Simulation summary

r2SCAN predicts that monoclinic Al$_{2}$Ag$_{2}$Mg (C2/m) (at p = 1.5 GPa) has a mean atomic volume of 17.1 Å^3/atom.
HSE06 predicts that hexagonal SnGeN$_{2}$ (P6$_{3}$/mmc) has a calculated band gap of 0.00 eV.
mBEEF gives orthorhombic Si$_{3}$CSn$_{2}$ (Imm2) (remark: doubtful: it includes the strain energy of another functional's geometry) a formation energy per atom of 0.53 eV/atom.
PBEsol+D3(BJ) predicts that orthorhombic Li$_{2}$KAs (Pmmn) has a formation energy per atom of -0.62 eV/atom.
r2SCAN gives Zn4STe3 (C2/m) a formation energy per atom of -0.31 eV/atom.
PBEsol gives tetragonal Zn$_{2}$PBr (I$\bar{4}$2d) (uniaxial strain ∥ [001]: -1.5%) (remark: without LO-TO splitting) a highest-frequency Γ mode without LO–TO splitting of 409 cm^-1.
AM05 gives cubic SnAu (Pm$\bar{3}$m) a density of states within about 0.2 eV of the Fermi energy of 0.428 states/eV per atom and an average Fermi velocity of 12.22 10⁵ m/s.
r2SCAN gives trigonal InCdRbCl$_{6}$ (P312) a mean atomic volume of 31.7 Å^3/atom.
HSE12s gives TaSi (I41md) a mean atomic volume of 16.8 Å^3/atom.
PBEsol predicts that tetragonal ZrPS (P4/nmm) has a density of states within about 0.2 eV of the Fermi energy of 0.327 states/eV per atom, a direction-averaged Drude plasma frequency of 4.937 eV, a Drude plasma frequency for light polarized in the basal plane of 5.830 eV, a bare c-axis plasma frequency ω$_{p}$,c of 2.268 eV, a direction-averaged ρλ of 14.80 10⁻¹⁶ Ω m² and a resistivity–mean free path product in the basal plane of 10.95 10⁻¹⁶ Ω m².
HSE06 predicts that tetragonal MnFr$_{2}$I$_{2}$Cl$_{4}$ (I4/mmm) has a net magnetization of 0.33 Bohr magnetons per atom.
r2SCAN-L gives cubic NbAlO$_{4}$ (F$\bar{4}$3m) a mean atomic volume of 23.6 Å^3/atom.